First-principles data

| Compound | Symmetry | System | Functional | Result |
|---|---|---|---|---|
| Ti2C | R-3m | (11-20) surface, 7.7 Å film | PBEsol | computed electronic band gap 0.00 eV |
| ZnO (zinc oxide) | - | (10-10) surface plane, d_slab = 8.4 Å | PET-OMat-S+D3(BJ) (machine-learned potential) | surface energy σ 1.16 J/m2 |
| Ge(1 1 1) surface | - | H-capped slab of thickness 13.3 Å | HSE03 | computed electronic band gap 0.75 eV |
| MnPdGe | P-62m | (10-10) surface, 4.1 Å film | r²SCAN | vacuum work function 4.35 eV |